Formula, Case, Theory, Remark, NQCC C_Q for Ga-71 [MHz], Quadrupole asymmetry parameter η
amorphous InGaZnO4 quenched at 3 K/ps, "Ga atom (bonded to 4 O; 3.18 Å from the defect) at an O vacancy holding one H (charge -1; as H on metal; the missing O was bonded to 1 In, 1 Ga and 2 Zn; nearest metals Ga at 1.7 Å, Zn at 1.9 Å, In at 2.4 Å, Zn at 2.5 Å and Ga at 3.5 Å)", DFT (r2SCAN), "such values missed their lab check; a learned potential made the glass; it may ionize in a larger cell; metals trap two of the electrons, and in HSE06 such forms are almost never as stable as charge +1", 13.8, 0.29